Simulation summary

| Compound | Symmetry | Case | Functional | Result |
|---|---|---|---|---|
| Ti2Pt | I4/mmm, tetragonal | - | EAM (force field) | single-crystal elastic constant C44 83.30 GPa; Poisson's ratio from the Hill-averaged bulk and shear moduli 0.408; polycrystalline longitudinal sound velocity 4.429 km/s; aggregate shear-wave velocity VS 1.748 km/s; θD from the mean sound velocity 229.7 K |
| SrLaAu2P2 | P-3m1 | on the lattice of SrLaPt2P2 | r2SCAN | lowest zone-center optical phonon frequency (negative if imaginary) 56.87 1/cm |
| CaLaLuZn | I4/mmm, tetragonal | - | r2SCAN | enthalpy of formation -0.11 eV/atom |
| BaIrCoB2 | I-4m2, tetragonal | - | HSE06 | calculated band gap 0.00 eV |